Simulation summary

crystal, system, theory, remark, result
O adlayer on the Co(0001) surface, in-plane cell area 0.85 nm², RPBE//rev-vdW-DF2, not checked against measurements, "average formation energy per adsorbate at a coverage of 1.2 nm⁻², relative to gas-phase O2 -2.25 eV; average formation energy per adsorbate at a coverage of 4.7 nm⁻², relative to gas-phase O2 -2.23 eV; average formation energy per adsorbate at a coverage of 7.1 nm⁻², relative to gas-phase O2 -2.02 eV; average formation energy per adsorbate at a coverage of 9.4 nm⁻², relative to gas-phase O2 -1.88 eV; average formation energy per adsorbate at a coverage of 11.8 nm⁻², relative to gas-phase O2 -1.71 eV; average formation energy per adsorbate at a coverage of 14.1 nm⁻², relative to gas-phase O2 -1.53 eV"
adlayer of EtCp on Si-terminated CoSi2(111), in-plane cell area 1.49 nm², RPBE//rev-vdW-DF2, not checked against measurements, mean energy of formation per adsorbate from CH4(g) and H2(g) at 0.7 per nm² 8.40 eV; mean energy of formation per adsorbate from CH4(g) and H2(g) at 1.3 per nm² 8.50 eV; mean energy of formation per adsorbate from CH4(g) and H2(g) at 2.0 per nm² 8.57 eV; mean energy of formation per adsorbate from CH4(g) and H2(g) at 2.7 per nm² 8.73 eV; mean energy of formation per adsorbate from CH4(g) and H2(g) at 4.0 per nm² 8.84 eV; mean energy of formation per adsorbate from CH4(g) and H2(g) at 4.7 per nm² 9.22 eV
CN-covered Si-terminated HfSi(210) surface (cell axes b < c < a), in-plane cell area 1.07 nm², rev-vdW-DF2, not checked against measurements; at best metastable in rev-vdW-DF2, "mean formation energy per adsorbate at 7.5 per nm², referenced to CH4(g), NH3(g) and H2(g) 2.40 eV"
adlayer of NiCp on Al/Ni-terminated NiAl(110), in-plane cell area 0.94 nm², r2SCAN+rVV10//rev-vdW-DF2, not checked against measurements, "average formation energy per adsorbate at a coverage of 1.1 nm⁻², relative to bulk Ni and gas-phase CH4 and H2 5.62 eV; average formation energy per adsorbate at a coverage of 2.1 nm⁻², relative to bulk Ni and gas-phase CH4 and H2 5.69 eV; average formation energy per adsorbate at a coverage of 3.2 nm⁻², relative to bulk Ni and gas-phase CH4 and H2 5.90 eV; average formation energy per adsorbate at a coverage of 4.3 nm⁻², relative to bulk Ni and gas-phase CH4 and H2 6.12 eV"